[r2SCAN] H_i near the a-Al2O3/a-InGaZnO4 interface, 0.8 Å inside a-InGaZnO4 from interface 1, coordinated by 1 O (q = +1) or by 1 Ga and 1 Zn (q = -1) (remark: one site in one model; shallow levels aren't counted): stable defect charge from VBM to CBM of amorphous InGaZnO4 = 1 e